Simulation summary

* Mo(CO)3 on Mo(111): rev-vdW-DF2 shortest bond from adsorbate Mo to surface Mo 2.77 Å, nearest-neighbour C_ads–Mo_surf distance 2.44 Å, Mo–C bond length in the adsorbate 2.00 Å, C–O bond length in the adsorbate 1.18 Å